First-principles data

A Lu substitutional on Y (Lu_Y) in Y2CrAgC (P4/mmm, no. 123) (1 in 12) was studied in r²SCAN+rVV10, where its ΔE_sub equals 0.02 eV.

Within r2SCAN meta-GGA, Y4Ga2O (I4/mmm, no. 139) is found to have an a of 4.533 angstrom, a unit-cell edge length c of 15.72 angstrom, a D_calc of 5.255 g/cm^3, a mean NN distance of 2.608 angstrom and a shortest interatomic distance of 2.266 angstrom.